[HSE] rock-salt strontium monoxide, arsenic at the oxygen position (AsO), 1 out of 16: calculated widest gap near the Fermi level = 2.874 eV, calculated gap between filled and empty levels = 0.000 eV, largest spin moment on one atom = 0.364 μB; vs measured: undoped SrO (Fm-3m): band gap 5.7 eV
[HSE] Cd4HgZn3Se8 in P3m1, S substituting for Se (site 4 of 8), 1 in 24: calculated widest gap near the Fermi level = 1.118 eV, calculated gap between filled and empty levels = 1.118 eV
[r2SCAN+rVV10] rhombohedral YAgOSe in R-3m, #166, bromine at the selenium position (BrSe), 1 out of 8: calculated widest gap near the Fermi level = 0.416 eV, calculated gap between filled and empty levels = 0.000 eV
[r²SCAN] monoclinic Pb4SnS4Se in C2, #5, aluminum at the tin position (AlSn), 1 out of 5 (remark: doubtful: the cells may differ in a second way, such as a distortion that only some of them made, so their differences needn't come from the stated change): calculated widest gap near the Fermi level = 0.666 eV
[rev-vdW-DF2+U+SOC] monoclinic Ba2TiO4 (dibarium titanate) in P21/c, #14: calculated widest gap near the Fermi level = 4.273 eV, calculated gap between filled and empty levels = 4.273 eV
[MN15] geikielite (magnesium titanium trioxide), germanium at the oxygen position (GeO), 1 out of 24 (remark: doubtful): calculated widest gap near the Fermi level = 3.428 eV; vs measured: undoped MgTiO3 (geikielite, R-3): band gap 3.7 eV
[DSH] trigonal Zn8S5SeTe2 in P3m1, #156: calculated widest gap near the Fermi level = 1.547 eV, calculated gap between filled and empty levels = 1.547 eV
[DD-RSH-CAM] tetragonal MgCdSe2 in P-4m2, #115, phosphorus at the selenium position (PSe), 1 out of 16: calculated widest gap near the Fermi level = 1.657 eV, net spin moment of the cell = 1 μB, largest spin moment on one atom = 0.253 μB